Calculated properties

BEEF-vdW run on Co₄Rh₃ (I4/mmm, No. 139), Cu on the Co site (site 2 of 2), 1 in every 20 substituted finished: electronic density of states near the Fermi level (within about 0.4 eV) = 1.331 states/eV per atom, near-EF spin polarization = -24.82 %, net μ_spin per cell = 37.64 μB, maximum local spin moment = 1.754 μB
DFT (r2SCAN) run on Pd₂Pt₄Mg₂B (I4/mmm, No. 139), (101) facet, slab thickness = 9.3 Å finished: work function Φ = 5.0 eV